Calculated properties

Compound & Symmetry & Case & Method & Result \\
\hline
Mg2SSe & R3m & In substituting for Mg (next to 3 S and 1 Se), 1 in 14 & r²SCAN & substitution energy E_sub 2.79 eV \\
(11-20) AlAs3In2 surface & P3m1 & 6.3 Å slab & HSE06@PBE & ionization energy 5.43 eV \\
(010) NiTe4V surface & P21/m & 7.2 Å slab & PBEsol & electron affinity 4.66 eV \\
Ni2Si & P-62m & - & r²SCAN & electronic density of states near the Fermi level (within about 0.4 eV) 0.418 states/eV per atom \\